Computed values

OH-terminated α-cristobalite SiO2(101) with 4.9 single Si-OH groups per nm², band of the O-H stretch of weakly hydrogen-bonded OH bonded to Si (the higher in wavenumber of 2 such; one mode per cell) at the reacting site before the step O-H* + Ir(MeCp)(chd) → O-Ir(chd)* + MeCpH (chd = 1,3-cyclohexadiene), lateral cell size 1.6 nm² by DFT (PBEsol) (remark: not checked against measurements) -> IR intensity per cell with the field normal to the surface 1.6 km/mol